Computed values

Crystal  System  Method  Remark  E_th (thermochemical, 0 K) [eV]
the gas-phase dissociative electron attachment e⁻ + Pd(O2CH) → Pd⁻ + O2CH  -  ωB97M-V//ωB97X-D3(BJ)  not checked against measurements  2.69
gas-phase negative ion formation via e⁻ + POF3 → PF3 + O⁻  -  PBE0-D3(BJ)//ωB97X-D3(BJ)  not checked against measurements  4.11
electron ionization of gaseous RuF2(OH) with neutral loss of RuF2 to leave OH⁺ and 2 free electrons  -  CCSD(T)//ωB97X-D3(BJ)  not checked against measurements  15.33
ionizing collision of an electron with a free MoSF3 molecule producing MoSF2 + F⁺ + 2e  -  r2SCAN-D4//ωB97X-D3(BJ)  not checked against measurements  22.36
gas-phase dissociative attachment (e + NiCl2(NH3) → NH3 + NiCl2⁻)  -  B2GP-PLYP-D3(BJ)//ωB97X-D3(BJ)  not checked against measurements  -2.20
gas-phase electron-impact dissociative ionization e + BiF3 → BiF2⁺ + F + 2e  -  ωB97M-V//ωB97X-D3(BJ)  not checked against measurements  13.10
the gas-phase dissociative ionization e⁻ + LiH → Li⁺ + H + 2 e⁻  -  ωB97M-V//ωB97X-D3(BJ)  not checked against measurements  7.85
gas-phase dissociative electron attachment e⁻ + SnF4(OMe2) → SnF3(OMe2)⁻ (as loosely held pieces) + F  -  PBE0-D3(BJ)//ωB97X-D3(BJ)  not checked against measurements  0.87
gas-phase negative ion formation via e⁻ + TiF4(CO) → TiF3(CO) + F⁻  -  PBE0-D3(BJ)//ωB97X-D3(BJ)  not checked against measurements  2.11
gas-phase dissociative attachment (e + Bi(OH) → OH + Bi⁻)  -  CCSD(T)//ωB97X-D3(BJ)  not checked against measurements  1.64
ionizing collision of an electron with a free HfF(NH3) molecule producing Hf(NH3) + F⁺ + 2e  -  CCSD(T)//ωB97X-D3(BJ)  not checked against measurements  24.55
electron-attachment-induced fragmentation of vapor-phase CH2I2 into CHI2⁻ and neutral H  -  r2SCAN-D4//ωB97X-D3(BJ)  not checked against measurements  2.06
gas-phase electron-impact dissociative ionization e + TiF4(CO) → TiF3(CO)⁺ + F + 2e  -  ωB97M-V//ωB97X-D3(BJ)  not checked against measurements  13.71
gas-phase dissociative electron attachment e⁻ + RhCp(CO)(NCMe) → RhCp(CO)⁻ + MeCN  NCMe: acetonitrile  PBE0-D3(BJ)//ωB97X-D3(BJ)  not checked against measurements  -0.10
gas-phase dissociative electron attachment e⁻ + GeH2(OMe)2 → GeH2(OMe) + OCH3⁻  -  CCSD(T)//ωB97X-D3(BJ)  not checked against measurements  2.47
the gas-phase dissociative ionization e⁻ + HfCp2(OMe) → HfCp2⁺ + OCH3 + 2 e⁻  -  PBE0-D3(BJ)//ωB97X-D3(BJ)  not checked against measurements  10.13
gas-phase dissociative electron attachment e⁻ + SnH(NMe2) → Sn(NMe2)⁻ + H  -  CCSD(T)//ωB97X-D3(BJ)  not checked against measurements  2.06
the gas-phase ion-pair formation e⁻ + CF3CF=CH2 → CH2CFCF2⁺ + F⁻ + e⁻  parent molecule: 2,3,3,3-tetrafluoropropene  r2SCAN-D4//ωB97X-D3(BJ)  not checked against measurements  9.62
reaction Mn(OH)2(g) + e⁻ → Mn(OH)(g) + OH⁻(g)  -  CCSD(T)//ωB97X-D3(BJ)  not checked against measurements  2.65
electron-attachment-induced fragmentation of vapor-phase CHClBr2 into CHBr2⁻ and neutral Cl  -  CCSD(T)//ωB97X-D3(BJ)  not checked against measurements  1.42
ionizing collision of an electron with a free WOCl3 molecule producing WOCl2 + Cl⁺ + 2e  -  B2GP-PLYP-D3(BJ)//ωB97X-D3(BJ)  not checked against measurements; a ground state's spin is unsure  16.76
gas-phase dissociative ionization e⁻ + GaMe2(OH2) → GaMe2⁺ + H2O + 2 e⁻  -  PBE0-D3(BJ)//ωB97X-D3(BJ)  not checked against measurements  6.19
gas-phase dissociative ionization e⁻ + GaBr3(NCMe) → GaBr3 + MeCN⁺ + 2 e⁻  NCMe: acetonitrile  r2SCAN-D4//ωB97X-D3(BJ)  not checked against measurements  12.52
gas-phase negative ion formation via e⁻ + SiOCl → SiO + Cl⁻  -  ωB97M-V//ωB97X-D3(BJ)  not checked against measurements  -1.82